Simulation summary

1. oxygen vacancy after NH addition in the near-interface region of an all-amorphous SiO$_2$-on-InGaZnO$_4$ stack (model #2), in the amorphous InGaZnO$_4$, 0.5 Å away from interface 1: HISS (remark: one site in one model; a metastable level in HSE06; the passivant doesn't stay bonded at the defect; includes a wider rearrangement of the stack; the same calculation in HSE06 missed its lab check) thermodynamic transition level ε(+3/+2) relative to the valence band maximum of amorphous InGaZnO$_4$ 1.47 eV
2. O interstitial near the amorphous Al$_2$O$_3$/amorphous InGaZnO$_4$ interface, 5.3 Å into the amorphous InGaZnO4 from interface 2, bonded to 1 Ga + 1 O + 1 Zn at charge +2, bonded to 1 Ga + 2 In at charge -2: r²SCAN (remark: one site in one model; a metastable level in HSE06; the glass itself may hold the carrier; not converged with the cell's size; its depth differs with its charge; the same calculation in HSE06 missed its lab check) thermodynamic transition level ε(-1/-2) relative to the valence band maximum of amorphous InGaZnO$_4$ 0.70 eV
3. V_O defect in the interface region of a-HfO$_2$ on a-InGaZnO$_4$, at a depth of 0.7 Å in amorphous InGaZnO$_4$ from interface 1, with 1 Hf, 1 In and 1 Zn nearest neighbors: HISS (remark: one site in one model; a metastable level in HSE06; the glass itself may hold the carrier; a nearby site is lower; a lower state of another sort isn't counted; the same calculation in HSE06 missed its lab check) thermodynamic transition level ε(+1/0) relative to the valence band maximum of amorphous InGaZnO$_4$ 2.76 eV